First-principles data

CaBiUO₂ (space group I4mm)
functional: r2SCAN
Vzz at the Ca nucleus: 0.62 ×10²¹ V/m²
quadrupole asymmetry parameter for calcium: 0.05
Ca quadrupolar coupling magnitude: 0.616 MHz
frequency of the uppermost Ca NQR line: 0.132 MHz
Vzz at the Bi nucleus: -77.5 ×10²¹ V/m²
quadrupole asymmetry parameter for bismuth: 0.01

LaCF (space group C2/m)
functional: r2SCAN
plasma frequency: 3.78 eV
Fermi-surface rms average of vF: 5.96 ×10⁵ m/s
resistivity–mean free path product (ρλ): 22.1 ×10⁻¹⁶ Ω m²
smallest principal plasma frequency: 0.80 eV
maximum plasma frequency: 5.58 eV
ρλ product along the best axis: 10.7 ×10⁻¹⁶ Ω m²

Na₃NbO₄ (space group P2/c)
functional: r2SCAN
4d orbital population per Nb atom (occupied states): 2.6
Nb 4d-band center vs. VBM (occupied states): -2.99 eV
2p orbital population per O atom (occupied states): 5.1
O 2p-band center vs. VBM (occupied states): -1.49 eV

LiSrInO₃ (space group P2₁/m)
functional: r2SCAN
electron effective mass along the b axis: 0.34 m0
electron effective mass m* along a direction tilted 2° from the reciprocal axis a*: 0.36 m0
conduction-band effective mass at 2° from the c axis: 0.46 m0

ScRhGaAl₄ (space group P4/mmm)
functional: r2SCAN
unscreened plasma energy of the conduction electrons: 4.86 eV
unscreened plasma energy (minimum over polarisation directions): 4.04 eV
lowest volume plasmon energy Ep: 16.09 eV
αs (opaque sample): 46 %
VLT (10 nm film): 23 %
width of the photon-energy range with hyperbolic dispersion: 0.00 eV

TiNi₂Au (space group Pmmn)
functional: r2SCAN
Ti 3d projected DOS at the Fermi level (states/eV per Ti atom): 0.80
Ni 3d projected DOS at the Fermi level (states/eV per Ni atom): 0.43
Au 5d projected DOS at the Fermi level (states/eV per Au atom): 0.13

YAgF4 (space group Pnma)
functional: r2SCAN
electron m* (∥ a): 0.64 m0
electron effective mass along the b axis: 0.65 m0
electron effective mass along [001]: 0.83 m0

Y2CrAgC (space group P4/mmm)
functional: r2SCAN
ε2 at 3 eV excluding the intraband (Drude) term: 9.1
ε2 at 5 eV excluding the intraband (Drude) term: 5.4

La₂U₂S₉ (space group Pmma)
functional: r2SCAN
formation energy from the elements: -1.81 eV/atom

Ba₂Be₂HfO₆ (space group R3̄m)
functional: HSE06
theoretical band gap: 6.31 eV

Ba₂Sr₄Ca₅ (space group C2/m)
functional: r2SCAN
11 component of the elastic stiffness tensor in Voigt notation: 25.2 GPa
12 component of the elastic stiffness tensor in Voigt notation: 6.7 GPa
13 component of the elastic stiffness tensor in Voigt notation: 4.1 GPa
22 component of the elastic stiffness tensor in Voigt notation: 27.1 GPa
23 component of the elastic stiffness tensor in Voigt notation: 6.9 GPa
33 component of the elastic stiffness tensor in Voigt notation: 23.5 GPa

YMgInTe₃ (space group Cmcm)
functional: r²SCAN+rVV10
volume per atom: 32.3 Å3/atom